Computed values

When Al at the Σ3 (112)[1-10] symmetric tilt grain boundary in fcc Cu (substituting for Cu 2.5 Å from the boundary plane, one solute atom per 0.63 nm²) is calculated with r2SCAN (remark: this method missed its lab check), the segregation energy from a substitutional site in bulk Cu (negative if bound) is 0.05 eV.